DFT results

Formula; Symmetry; Theory; Bulk elastic modulus [GPa]
Rh2CoSi; I4/mmm; PET-OMat-S (machine-learned potential); 206